Calculated properties

According to PBEsol, a sheet of BiSbTe3 has an ionization potential of 5.14 eV.

At the WC level, a two-dimensional (2D) nanosheet of Sb$_2$SeTe$_2$ shows an ionization potential of 5.06 eV.

At the rSCAN level, a two-dimensional (2D) nanosheet of SnNiO$_2$Cl$_2$ (-0.75% uniaxial strain along the shortest lattice vector) (remark: doubtful) shows an ionization potential of 4.70 eV.

According to PBE, a two-dimensional (2D) nanosheet of ordered Zn$_{0.5}$Hg$_{0.5}$Br$_2$ has an ionization potential of 6.96 eV.